Simulation summary

1. ordered Hf₀.₅Ti₀.₅O₂ (I4₁/amd): DFT-PBEsol lowest optical phonon at the zone centre (negative if imaginary) 106.4 cm⁻¹, mean electronic relative permittivity 5.019
2. InGaSSe (P3̄m1), +3.6% biaxial strain in the (0001) plane, other dimensions held: PET-MAD-S 1.6+D3(BJ) (machine-learned potential) lowest optical phonon at the zone centre (negative if imaginary) 18.86 cm⁻¹
3. IrO₂ (P4₂/mnm), +2% uniaxial strain along [001]: DFT-r2SCAN lowest optical phonon at the zone centre (negative if imaginary) 177.6 cm⁻¹
4. Co₂Pd₂SiGe (Pm): PET-OMat-S (machine-learned potential) lowest optical phonon at the zone centre (negative if imaginary) 88.34 cm⁻¹